First-principles data

Calculations on one CO2 molecule in glassy TiSi₂O₆ (at one cell's bottleneck, in a ring of 7 Si and 7 O atoms, centred 1.74 Å from the nearest atom of the undisturbed glass, closest contact C to O 2.56 Å) with r2SCAN on r2SCAN+rVV10 geometries (remark: not checked against measurements; a learned potential made the glass; for the intact gas, which may also react with the glass) yield a barrier to permeation (highest point of the easiest path through the glass, relative to the free gas) of 1.19 eV and a barrier to diffusion (highest point of the easiest path through the glass, relative to the lowest site) of 1.50 eV.